{"compound": "conversion of the ring species cyclo[C(O)CCH₂CHCCCH₂CH₂]* to cyclo[C(O)CCHCHCCCH₂CH₂]* with release of H* onto Ir(100)", "method": "optB88-vdW//rev-vdW-DF2", "remark": "the same calculation in rev-vdW-DF2 missed its lab check", "activation barrier from the adsorbed reactant [eV]": 0.74}
{"compound": "Ru(0001), with a quarter layer of O in hcp hollows (2×2)", "system": "surface Ru atom (bonded to 9 Ru, and to O of the adsorbate; 1.2 Å below the adsorbate-free surface's top heavy atom) beside intact adsorbed BuPO3H2, coverage 0.57 per nm²", "method": "PBEsol ΔSCF on r2SCAN+rVV10 geometries", "remark": "its lab check passed, but had no case like this", "core-level Ru 3d5/2 binding energy (from the Fermi level, calibrated to one measured line) [eV]": 279.85, "core-level Ru 3d5/2 binding-energy shift (relative to the substrate's own line) [eV]": -0.14}
{"compound": "reaction 2 Ni(iPr-dad)2(g) + 3 Al(CH3CH(CH2)CH3)3(g) → Ni2Al3(s) + 9 CH3C(CH2)CH3(g) + 8 CH3CCH(g) + 8 HCN(g) + 33/2 H2(g)", "system": "iPr-dad: 1,4-diisopropyl-1,4-diazabutadiene", "method": "r2SCAN+rVV10//rev-vdW-DF2", "remark": "this method missed its lab check, putting depositions too far uphill", "electronic reaction energy [eV]": 39.25, "reaction free energy with each gas at 1 bar (200 °C) [eV]": 7.38, "reaction free energy with each gas at 1 bar (300 °C) [eV]": 1.84, "reaction free energy with each gas at 1 bar (400 °C) [eV]": -3.73}
{"compound": "heterobilayer of HfSSe over GaSe, AbbA CbA stacked, with the HfSSe layer's Se, Hf and S planes in that order going up", "system": "site letters run upward, cations lowercase and anions uppercase, layers constrained to equal in-plane lattice constants", "method": "rev-vdW-DF2", "remark": "not checked against measurements", "valence band maximum relative to the vacuum above [eV]": -5.894, "conduction band minimum relative to the vacuum above [eV]": -5.152}